First-principles data

A neutral Zr-site vacancy (V_Zr) (site 2 of 2) in a sheet of HfZr₂S₃Se₃ (cell size N_atoms = 27) was studied in r²SCAN (remark: doubtful), where its ionization potential equals 6.55 eV.
A neutral Ni vacancy in MoRu2Ni in P4/mmm (32-atom cell) was studied in r²SCAN, where its mean outward shift of the defect site's first shell of neighbours equals -0.018 Å and its largest shift of a host atom equals 0.053 Å.